N out-diffusion at the Ru(10-10) surface (N coverage 10.1 atoms/nm² (7 per cell), most weakly bound atom moving from its most stable subsurface site (depth ≤ 2.15 Å) to its most stable surface site, the rest staying adsorbed) was studied in RPBE on rescaled rev-vdW-DF2 geometries (remark: not checked against measurements; metastable, as a structure with another adatom moved lies lower; the saddle leads to a state with another adatom moved), where its overall electronic energy barrier (w/o ZPVE) equals 0.30 eV. Within r2SCAN+rVV10 on rescaled rev-vdW-DF2 geometries, outward C diffusion at ZrSi2(021) (Si-terminated) (axes c < a < b, 1.6 C atoms/nm², from its most stable site 2.58 to 5.16 Å deep to that up to 2.58 Å deep) (remark: not checked against measurements) is found to have an overall electronic energy barrier (w/o ZPVE) of 0.90 eV. Within BEEF-vdW on rescaled rev-vdW-DF2 geometries, diffusion of subsurface F toward the Si/Ti-terminated Ti5Si3(0001) surface (F coverage 4.2 atoms/nm² (2 per cell), most weakly bound atom moving from its most stable subsurface site (depth ≤ 2.15 Å) to its most stable surface site, the rest staying adsorbed) (remark: not checked against measurements; run without spin, though it may be magnetic; the saddle leads to a state with another adatom moved) is found to have an overall electronic energy barrier (w/o ZPVE) of 0.78 eV. Within r2SCAN+rVV10 on rescaled rev-vdW-DF2 geometries, inward migration of O at the RuAl(100) surface with Al termination (O overlayer of areal density 5.6 nm⁻² (4 atoms per cell), most weakly held atom penetrating from its optimal site on the surface to its optimal site no more than 2.15 Å beneath it, remainder left adsorbed) (remark: not checked against measurements; the saddle leads to a state with another adatom moved) is found to have an overall electronic energy barrier (w/o ZPVE) of 3.40 eV. diffusion of C toward the bulk at the stepped Rh(211) surface (carbon at 1.4 atoms per nm², moving from its lowest energy minimum at depths up to 2.15 Å to its lowest at depths of 2.15 to 4.3 Å) was studied in rev-vdW-DF2 (remark: this method missed its lab check), where its overall electronic energy barrier (w/o ZPVE) equals 2.06 eV, its zero-point vibrational energy (ZPVE) correction to the barrier height equals 0 eV and its pre-exponential factor k_0 of the rate coefficient at 300 °C equals 6.4e+12 s⁻¹. Within ωB97M-V//r2SCAN+rVV10, the etch step *Zn + *SH + HCl(g) → *Zn-Cl + H2S(g) (HCl turning SH into H2S; once the site has reacted with 1 HCl) on clean zincblende ZnS(110) (A = 1.22 nm² per surface cell) (remark: not checked against measurements; a barrierless path may exist; a better way to the gas may need less; a higher saddle may lie on the way) is found to have an overall energy barrier, desorption included (largest energy rise from any state to any later state) of 0.87 eV. The ligand transfer F* + SiI(CH3)3 → I* + SiF(CH3)3, which hands I to a top Zn atom (originally bonded to 4 F and 1 O) on fluorinated w-ZnO(10-10) (11.9 F/nm²) (A = 1.34 nm² per surface cell) was studied in rev-vdW-DF2//r2SCAN+rVV10 (remark: r2SCAN+rVV10 missed its lab check on barriers; a higher saddle may lie on the way; a more strongly bound state lies off this path; the surface is metastable, as it has a lower form), where its overall energy barrier, desorption included (largest energy rise from any state to any later state) equals 0.41 eV. Within r2SCAN+rVV10, the etch step (*F)(*P)(*PF)2InF2 → the surface without it + InF3(g) (InF3 leaving; once the site has reacted with 3 F2) on (110)-oriented InP with a clean surface (A = 1.47 nm² per surface cell) (remark: not checked against measurements; a lower path may exist; it's only for a move to another site; other bonds change too; the saddle may be that of another motion) is found to have an overall energy barrier, desorption included (largest energy rise from any state to any later state) of 2.70 eV. Within rev-vdW-DF2//r2SCAN+rVV10, the etch step (*C)3Si• + CCl4(g) → (*C)3SiCl + CCl3(g) (the dangling bond taking Cl from CCl4) on 4H-SiC(0001) with a single hydrogen atom chemisorbed on each first-layer Si atom (0.98 nm² slab model) (remark: r2SCAN+rVV10 missed its lab check on barriers; no saddle was found; on the hexagonally stacked one of this polytype's two terraces; semilocal DFT tends to lower or remove radicals' barriers) is found to have an overall activation energy (maximum energy rise from any state to any later state, desorption included) of 0.27 eV. S penetration into Mo(111) (θ = 1.9 S atoms nm⁻², penetration from the preferred surface site to the preferred site 2.15–4.3 Å deep) was studied in RPBE on rescaled rev-vdW-DF2 geometries (remark: not checked against measurements; the saddle leads to a state with a displaced host atom), where its overall electronic energy barrier (w/o ZPVE) equals 6.49 eV. The reaction CoCp(CO)2 → Co(C5H5)(CO)* + CO (neutral ligand's displacement) on β-Si3N4(0001) with mixed NH2 (6.0 per nm²) and NH (6.0 per nm²) termination (lateral cell area of 1.50 nm²) was studied in HSE06-D3(BJ)//r2SCAN+rVV10 with a ωB97M-V cluster correction (remark: not checked against measurements; a spin crossing wasn't calculated), where its overall activation energy, largest rise from any state to a later one, with desorption included equals 0.92 eV. Within rev-vdW-DF2//r2SCAN+rVV10, the ligand transfer F* + ZrCl4 → Cl* + ZrFCl3, which hands Cl to a top Li atom (originally bonded to 5 F) on LiF surface with (100) orientation (A = 1.18 nm² per surface cell) (remark: r2SCAN+rVV10 missed its lab check on barriers; a more strongly bound state lies off this path; no saddle was found) is found to have an overall energy barrier, desorption included (largest energy rise from any state to any later state) of 0.92 eV.